Computed values

[ωB97X-D3(BJ)] gaseous MnCp(CO)(N2)⁻, doublet, anion of: carbonyl(cyclopentadienyl)(dinitrogen)manganese: sum of Hirshfeld spin populations on C and O of the carbonyl ligand = -0.25, Hirshfeld spin population on the dinitrogen ligand = -0.33